DFT results

1. rutile SnO₂ in P4₂/mnm, No. 136, Oᵢ[0], 24-atom cell, Sn-rich: PBE (remark: doubtful: it includes the strain energy of another functional's geometry) formation energy E_f 5.09 eV
2. trigonal GeBi₄Te₇ in P3̄m1, No. 164, V(Te)[0] (site 1 of 4), 36-atom cell, from the pure elements: LDA (remark: doubtful: it includes the strain energy of another functional's geometry) formation energy E_f 1.71 eV
3. monoclinic ordered Hf₀.₅Zr₀.₅O₂ in Pc, No. 7, Zrᵢ[0], 24-atom cell, from the pure elements: optB88-vdW (remark: doubtful: it includes the strain energy of another functional's geometry) formation energy E_f 4.23 eV
4. tetragonal LiRh₂Si₂ in P4/mbm, No. 127, V(Rh)[0], 30-atom cell, from the pure elements: r²SCAN formation energy E_f 2.46 eV